Simulation summary

Au-Sn compound AuSn3 (space group I-42m) by r2SCAN -> ε′(633 nm) -29, Im(ε) at 633 nm 33
SrAu3Sn3 (space group Pmmn) by r2SCAN -> ε′(633 nm) -8.6, Im(ε) at 633 nm 25